Computed values

crystal, symmetry, case, theory, result
Ti4AgC3, No. 194, "Cu at the Ag position, Cu doping level: 25%", rev-vdW-DF2, DOS within ~0.4 eV of EF 0.484 states/eV per atom
ordered Hf0.5Zr0.5TiAs, No. 63, -, LDA (VWN), DOS within ~0.4 eV of EF 0.600 states/eV per atom
Ti3Pd2Al2, No. 166, -, r²SCAN, DOS within ~0.4 eV of EF 0.520 states/eV per atom; spin polarization around the Fermi energy 25.10 %; maximum local spin moment 1.292 Bohr magnetons
ZrRhPdNi, No. 47, -, PBEsol, DOS within ~0.4 eV of EF 0.816 states/eV per atom; spin polarization around the Fermi energy -8.82 %; maximum local spin moment 0.159 Bohr magnetons